RPBE//r2SCAN+rVV10 run on initially bare amorphous Al2O3 slab with 7.2 O/nm² removed and 2 Cl added in place of each, reaction O(surface) + 2 HCl(g) → 2 Cl(surface) + H2O(g), cell area 1.11 nm² (remark: not checked against measurements; a rebuilt layer, which a real surface needn't reach; one patch of a glass that a learned potential made) finished: mean differential reaction energy over the coverage step from 5.4 per nm² to this coverage = -0.02 eV
RPBE//r2SCAN+rVV10 run on RuAl(110) + 4.0 O/nm² (adsorbed on the bare surface), reaction H2O(g) → O(surface) + H2(g), cell area 1.00 nm² (remark: r2SCAN+rVV10 missed its lab check; a rebuilt layer, which a real surface needn't reach; r2SCAN+rVV10's magnetism here may be an artefact) finished: ΔE_r averaged over coverage from 0 to this value = -0.80 eV
HSE06//r2SCAN+rVV10 run on initially bare Si(100), with buckled dimers (p(2×2)), after adsorbing 5.1 I per nm², reaction I(g) → I(surface), 1.18 nm² cell (remark: r2SCAN+rVV10 missed its lab check on metals) finished: ΔE_r averaged over coverage from 0 to this value = -2.80 eV
RPBE//r2SCAN+rVV10 run on initially clean Ag(111) after adsorption of 1.2 F atoms per nm², reaction F(g) → F(surface), cell area 0.86 nm² (remark: r2SCAN+rVV10 missed its lab check) finished: ΔE_r averaged over coverage from 0 to this value = -3.21 eV
r2SCAN+rVV10 run on initially bare m-HfO2(-111) after adsorption of 10.7 HBr/nm², reaction HBr(g) → HBr(surface, split or whole), cell area 1.31 nm² (remark: not checked against measurements; a rebuilt layer, which a real surface needn't reach) finished: mean differential reaction energy over the coverage step from 6.9 per nm² to this coverage = -0.29 eV
r2SCAN+rVV10 run on initially clean Co(0001) after adsorption of 9.5 H atoms per nm², reaction 1/2 H2(g) → H(surface), cell area 0.63 nm² (remark: this method missed its lab check) finished: ΔE_r averaged over coverage from 0 to this value = -0.61 eV, mean differential reaction energy over the coverage step from 6.3 per nm² to this coverage = -0.58 eV
RPBE//r2SCAN+rVV10 run on 4H-SiC(0001), with one H on each top Si atom, after replacing 3.1 H per nm² by Cl, reaction H(surface) + HCl(g) → Cl(surface) + H2(g), 0.98 nm² cell (remark: r2SCAN+rVV10 missed its lab check on metals; on the hexagonally stacked one of this polytype's two terraces) finished: ΔE_r averaged over coverage from 0 to this value = -0.61 eV, mean differential reaction energy over the coverage step from 1.0 per nm² to this coverage = -0.60 eV
r2SCAN+rVV10 run on rearranged bare β-phase Si3N4(0001) after 1.3 replacements per nm² of 2 N by 3 O, reaction 2 N(surface) + 3 H2O(g) → 3 O(surface) + 2 NH3(g), cell area 1.50 nm² (remark: not checked against measurements; a rebuilt layer, which a real surface needn't reach; its edge-sharing tetrahedra may be unusually reactive) finished: ΔE_r averaged over coverage from 0 to this value = -6.10 eV, mean differential reaction energy over the coverage step from 0.7 per nm² to this coverage = -7.02 eV
HSE06//r2SCAN+rVV10 run on m-ZrO2(001) with 7.5 bridging OH nm⁻², after Cl substitution of 0.9 OH nm⁻², reaction OH(surface) + HCl(g) → Cl(surface) + H2O(g), cell area 1.07 nm² (remark: not checked against measurements) finished: ΔE_r averaged over coverage from 0 to this value = 0.00 eV
RPBE//r2SCAN+rVV10 run on hydroxylated rutile SnO2(110), with 4.7 terminal OH and 4.7 bridging OH per nm², after replacing 7.0 OH per nm² by Br, reaction OH(surface) + 1/2 Br2(g) → Br(surface) + 1/2 O2(g) + 1/2 H2(g), 1.29 nm² cell (remark: not checked against measurements; sensitive to the slab's thickness) finished: ΔE_r averaged over coverage from 0 to this value = 1.89 eV
rev-vdW-DF2//r2SCAN+rVV10 run on rearranged form of bare C54-TiSi2(001), after adsorbing 7.7 S per nm², reaction S(g) → S(surface), cell area 1.57 nm² (remark: not checked against measurements; a rebuilt layer, which a real surface needn't reach) finished: ΔE_r averaged over coverage from 0 to this value = -4.96 eV
r2SCAN+rVV10 run on initially clean Rh(100) after adsorption of 7.0 Br atoms per nm², reaction 1/2 Br2(g) → Br(surface), cell area 1.15 nm² (remark: this method missed its lab check; its electronic state is in doubt; r2SCAN+rVV10's magnetism here may be an artefact) finished: ΔE_r averaged over coverage from 0 to this value = -2.41 eV, mean differential reaction energy over the coverage step from 3.5 per nm² to this coverage = -2.06 eV
(RPA+rSE)@PBEsol//r2SCAN+rVV10 run on tetragonal SrTiO3(001), SrO-ended, hydroxylated and restructured, bearing OH bridged between two Sr as well as lattice OH, with 5.0 HCl nm⁻² adsorbed, reaction HCl(g) → HCl(surface, split or whole), cell area 1.21 nm² (remark: not checked against measurements; a rebuilt layer, which a real surface needn't reach; rSE may overbind here) finished: ΔE_r averaged over coverage from 0 to this value = -1.65 eV
r2SCAN+rVV10 run on initially clean Ir(100) after adsorption of 3.4 Br atoms per nm², reaction HBr(g) → Br(surface) + 1/2 H2(g), cell area 1.18 nm² (remark: this method missed its lab check) finished: ΔE_r averaged over coverage from 0 to this value = -1.77 eV
rev-vdW-DF2//r2SCAN+rVV10 run on initially clean W(110) after adsorption of 14.2 N atoms per nm², reaction NH3(g) → N(surface) + 3/2 H2(g), cell area 0.85 nm² (remark: r2SCAN+rVV10 missed its lab check; a rebuilt layer, which a real surface needn't reach) finished: ΔE_r averaged over coverage from 0 to this value = -0.58 eV
r2SCAN+rVV10 run on reconstructed (101) surface of α-cristobalite SiO2 with NH2, in which 1.2 NH2 per nm² have been replaced by F, reaction NH2(surface) + HF(g) → F(surface) + NH3(g), cell area 1.63 nm² (remark: not checked against measurements; the surface is metastable, as it has a lower form) finished: ΔE_r averaged over coverage from 0 to this value = -0.84 eV, mean differential reaction energy over the coverage step from 0.6 per nm² to this coverage = -0.87 eV
rev-vdW-DF2//r2SCAN+rVV10 run on AlN (10-10) slab with every top Al bonded to one F and every top N to one H, after 4.3 N/nm² were exchanged, each N for 3 F, reaction N(surface) + 3 HF(g) → 3 F(surface) + NH3(g), cell area 0.93 nm² (remark: not checked against measurements; a rebuilt layer, which a real surface needn't reach) finished: ΔE_r averaged over coverage from 0 to this value = -2.95 eV
rev-vdW-DF2//r2SCAN+rVV10 run on initially bare GaN(10-10), after replacing 2.0 N per nm² by 3 F each, reaction N(surface) + 3/2 F2(g) → 3 F(surface) + 1/2 N2(g), 0.99 nm² cell (remark: not checked against measurements) finished: ΔE_r averaged over coverage from 0 to this value = -10.79 eV
HSE06//r2SCAN+rVV10 run on surface obtained from hydroxylated MgO(111) (13.1 bridging OH per nm²) by 9.8 OH-to-Br substitutions per nm², reaction OH(surface) + 1/2 Br2(g) → Br(surface) + 1/2 O2(g) + 1/2 H2(g), cell area 0.92 nm² (remark: not checked against measurements; a rebuilt layer, which a real surface needn't reach) finished: ΔE_r averaged over coverage from 0 to this value = 2.38 eV
r2SCAN+rVV10 run on TiN(100) + 8.4 I/nm² (adsorbed on the bare surface), reaction 1/2 I2(g) → I(surface), cell area 0.71 nm² (remark: not checked against measurements) finished: ΔE_r averaged over coverage from 0 to this value = -1.35 eV, mean differential reaction energy over the coverage step from 5.6 per nm² to this coverage = -0.39 eV
HSE06//r2SCAN+rVV10 run on previously adsorbate-free (110) face of rutile-structure TiO2 loaded with 5.2 HBr per square nanometer, reaction HBr(g) → HBr(surface, split or whole), cell area 1.15 nm² (remark: not checked against measurements; a rebuilt layer, which a real surface needn't reach; sensitive to the slab's thickness) finished: ΔE_r averaged over coverage from 0 to this value = -0.75 eV, mean differential reaction energy over the coverage step from 3.5 per nm² to this coverage = -0.25 eV
r2SCAN+rVV10 run on initially clean Au(100) after adsorption of 5.9 Cl atoms per nm², reaction 1/2 Cl2(g) → Cl(surface), cell area 1.34 nm² (remark: this method missed its lab check) finished: ΔE_r averaged over coverage from 0 to this value = -1.49 eV, mean differential reaction energy over the coverage step from 3.0 per nm² to this coverage = -1.39 eV
rev-vdW-DF2//r2SCAN+rVV10 run on O/H-Ge(110) (one H atop every surface Ge, 4.4 O per nm²), reaction O(g) → O(surface), cell area 1.36 nm² (remark: r2SCAN+rVV10 missed its lab check on metals) finished: ΔE_r averaged over coverage from 0 to this value = -5.82 eV